Computed values

Formula  Symmetry  Case  Method  Maximum local magnetic moment at a rigid opening of 0.15 Å [Bohr magnetons]  Maximum local magnetic moment at a rigid opening of 0.3 Å [Bohr magnetons]  Maximum local magnetic moment at a rigid opening of 0.45 Å [Bohr magnetons]  Maximum local magnetic moment at a rigid opening of 0.52 Å [Bohr magnetons]  Maximum local magnetic moment at a rigid opening of 0.6 Å [Bohr magnetons]  Maximum local magnetic moment at a rigid opening of 0.8 Å [Bohr magnetons]
Co (cobalt)  No. 194  mode I cleavage on (10-10), cut across the 1.42 Å interlayer gap  GGA-PBEsol  1.66  1.69  1.72  1.74  1.75  1.78